Simulation summary

Bi3Sn2Au6Sb in Amm2 was studied in PET-OMAD-S (machine-learned potential), where its cell volume per atom equals 23.9 Å^3/atom.
CoYSb2 (101) in P4/nmm (7.8 Å film) was studied in HSE06 (remark: doubtful), where its WF equals 4.32 eV.
Within PBEsol, Sn2CuCo (11-20) in P-6m2 (8.0 Å film) is found to have a WF of 4.60 eV.
Within BEEF-vdW, Ni4Co3V in I4/mmm is found to have a mean density of states in a window of roughly ±0.2 eV centred on EF of 1.153 states/eV per atom, a spin polarization P close to the Fermi level of -46.20 % and a maximum local spin moment of 1.723 μB.
A Re_Sb center (next to 6 Se) in Sb2Se2Te in R3m (25% Re) was studied in LDA (remark: doubtful), where its total magnetization of the cell equals 0.105 μB and its maximum local spin moment equals 0.061 μB.
Within LDA, a neutral Se-on-P antisite in a sheet of ZnPSeS2 (30-atom cell) (remark: doubtful: the cell, or its vacuum, may be too small for this result) is found to have a WF of 5.37 eV.
PtHf6Te2 (10-10) in P-62m (19.8 Å film) was studied in r2SCAN, where its mean nearest-neighbor separation equals 2.820 Å, its slab thickness d between the centres of the outermost atoms equals 18.10 Å and its min. internuclear distance equals 2.608 Å.
Within PBEsol, FeRhCoGa in F-43m is found to have a maximum local spin moment of 3.002 μB.